Calculated properties

Task: estimate the transition-state theory with Eckart tunneling on ωB97M-V//ωB97X-D3(BJ) result for the gas-phase silylation Rh(C2H4)2(acac) + Si2H6 → Rh(C2H4)2(SiH3) + SiH3OC(CH3)(CHC(CH3)(O)) (acac: acetylacetonate) (remark: not checked against measurements; a far lower saddle may exist; the pair may be trapped as a complex).
Answer: log10 of the per-collision reaction probability at 100 °C in the high-pressure limit -13.2, log10 of the per-collision reaction probability at 200 °C in the high-pressure limit -11.6, log10 of the per-collision reaction probability at 300 °C in the high-pressure limit -10.5 and log10 of the per-collision reaction probability at 400 °C in the high-pressure limit -9.7

Q: What does rev-vdW-DF2 give for interstitial vanadium inside the layer in free-standing monolayer 2H-MoTe2 (remark: such values missed their lab check)?
A: The donor level (+/0) above E$_{v}$ is 0.58 eV, the donor level (+/0) below E$_{c}$ is 0.53 eV and the vacuum-referenced (+1/0) charge transition level is -4.50 eV.

Q: What does HSE06 give for the vacancy–Al complex (V$_{Si}$–Al$_{Si}$) in diamond cubic Si (space group Fd$\bar{3}$m) (charge -2, spin 1/2, about C2h symmetry, nucleus: Si with 4 Si at 2.35 to 2.36 Å, 3.97 Å from the atom with the most spin, mean of 4 alike) (remark: the isotropic part lacks core polarization)?
A: The eigenvalue of A(²⁹Si) closest to zero is -5.46 MHz, the intermediate-magnitude principal value of the ²⁹Si hyperfine tensor is -5.65 MHz and the largest-magnitude principal value of the ²⁹Si hyperfine tensor is -11.7 MHz.

Q: What does r2SCAN+rVV10 on rescaled rev-vdW-DF2 geometries give for the Al/Ni-terminated (110) face of NiAl with one tin atom substituted at a top-layer aluminum site (remark: the same calculation in rev-vdW-DF2 missed its lab check on pure metals)?
A: The Sn-for-Al substitution energy vs. α-Sn(s) and Al(s) is 0.05 eV and the segregation energy E$_{seg}$ with respect to the same type of site at a depth of 4.2 Å (negative if this site is favoured) is -1.64 eV.

Task: estimate the optB88-vdW//rev-vdW-DF2 result for the HN(CH$_{3}$)$_{2}$ adsorbate on the Si termination of hexagonal MoSi$_{2}$(10$\bar{1}$1) (remark: the same calculation in rev-vdW-DF2 missed its lab check).
Answer: chemisorption or physisorption energy (negative if bound) -1.28 eV and formation energy relative to CH$_{4}$(g), NH$_{3}$(g) and H$_{2}$(g) 0.60 eV

Q: What does PBEsol on HSE06 geometries give for the vacancy–F complex (V$_{In}$–F$_{O}$) in bixbyite In$_{2}$O$_{3}$ (space group Ia$\bar{3}$) (charge -1, spin 1/2, on the In site with 6 O at a mean 2.19 Å, about C1 symmetry, nucleus: O with 3 In at 2.17 to 2.28 Å, with the most spin) (remark: this charge is never the stable one)?
A: The isotropic hyperfine parameter a for ¹⁷O is -24.7 MHz, the ¹⁷O anisotropic hfi parameter (A∥ − a)/2 is -90.3 MHz, the C$_{Q}$(¹⁷O) is -7.06 MHz and the ∫(ρ↑ − ρ↓) dV over the atom's Voronoi cell is 0.627 electrons.

Task: estimate the PBE0-D3(BJ) result for the gas-phase reaction Rh(C5Me5)(chd) + NH3 → Rh(NH2)(chd) + C5Me5H (chd: 1,3-cyclohexadiene).
Answer: magnitude of the imaginary frequency at the transition state 562 cm^-1, breaking N-H bond length in the transition state 1.490 Å, breaking Rh-C bond length in the transition state 3.085 Å, TS C-H bond distance (bond being made) 1.232 Å and TS Rh-N bond distance (bond being made) 2.062 Å

Task: estimate the optB88-vdW//rev-vdW-DF2 result for CH$_{3}$C(O)$_{2}$CHC(C)O* on Mo(110) (remark: the same calculation in rev-vdW-DF2 missed its lab check).
Answer: formation energy relative to CH$_{4}$(g), H$_{2}$O(g) and H$_{2}$(g) 2.64 eV

Task: estimate the HSE06 result for Ti at an interstitial site in zinc-blende GaAs (space group F$\bar{4}$3m) (in the most stable geometry along its diffusion pathway) (remark: the same calculation in r2SCAN missed its lab check).
Answer: relaxation volume in charge state +2 with the Fermi level at the valence band maximum 15.9 Å³ and relaxation volume in charge state +2 with the Fermi level at the conduction band minimum 53.4 Å³

Task: estimate the r2SCAN+rVV10 result for a 4-atom Cu cluster on monolayer WS2 (lowest flat-lying form).
Answer: minimum Cu–Cu distance within the cluster 2.27 Å, nearest-neighbor distance to a surface S atom 2.20 Å, Q$_{Bader}$ of the cluster 0.52 e, cluster net spin magnetic moment from Hirshfeld analysis 0.0 μB and E$_{adh}$, frozen free-cluster reference (positive = bound) 2.49 eV

Q: What does r2SCAN-D4//ωB97X-D3(BJ) give for the gas-phase dissociative electron attachment e⁻ + SnMe(vinyl) → SnMe + C2H3⁻ (remark: not checked against measurements)?
A: The thermodynamic threshold (T = 0 K) is 2.11 eV.

Task: estimate the r2SCAN with a full core hole result for an O atom (neighbours Ga at 1.83 Å (which has 4 O), Zn at 2.07 Å (5 O), In at 2.25 Å (6 O)) in non-crystalline InGaZnO$_{4}$ (melt-quench model no. 5, without defects, 1 eV smearing, energy calibration from the experimental ZnO peak position) (remark: such values missed their lab check; a learned potential made the glass).
Answer: X-ray absorption onset E$_{onset}$ at the O K edge (0.25 Mb criterion) 531.61 eV, intensity-weighted mean energy of the O K-edge absorption (528–548 eV) 538.05 eV, location of the 1st of 3 maxima in the O K-edge absorption cross-section 533.5 eV, energy of the 2nd of 3 maxima in the oxygen K-edge X-ray absorption spectrum 540.3 eV and O K-edge XANES peak position (peak 3 of 3) 546.4 eV

Task: estimate the rev-vdW-DF2 with HSE06 band edges result for Ti at an interstitial site in alpha-AlF$_{3}$ (μ$_{i}$ = μ$_{i}$(pure element) for every species) (remark: a lower state may be missing; an unsure finite-size correction; not checked against measurements).
Answer: ΔH$_{f}$ (E$_{F}$ = E$_{VBM}$ + E$_{g}$/2) 1.28 eV and favoured charge state with the Fermi energy at the middle of the band gap 2 e

Q: What does rev-vdW-DF2 give for PCl$_{3}$ adsorbed at the bare (110) facet of RuAl (adsorbed without dissociation, 1.00/nm²) (remark: at best metastable, as a reacted form is lower in r2SCAN+rVV10)?
A: The shortest P_ads–Ru_surf bond distance is 2.16 Å.

Task: estimate the PBE0-D3(BJ) result for gaseous NbCl4.
Answer: permanent electric dipole moment 0.00 D, HOMO energy level -6.36 eV, calculated HOMO-LUMO gap 2.58 eV, zero-point energy (ZPE) 13.0 kJ mol⁻¹ and S°(298 K) 378 J/(mol K)

Task: estimate the HSE06 on r2SCAN geometries result for an O atom (of a hydroxyl; neighbours Ga at 2.01 Å (which has 5 O), Ga at 2.12 Å (6 O), In at 2.26 Å (5 O); H at 0.989 Å; 0.99 Å from the defect) at interstitial H (charge +1; as a hydroxyl; nearest metals Ga at 2.4 Å, Ga at 2.5 Å, Ga at 2.6 Å, Ga at 2.6 Å and In at 2.7 Å) in amorphous phase of In-Ga-Zn-O with 1:4:1 cation stoichiometry (remark: such values missed their lab check; a learned potential made the glass).
Answer: ¹⁷O quadrupolar coupling constant C_Q -4.06 MHz and asymmetry η$_{Q}$ of the quadrupole coupling tensor 0.85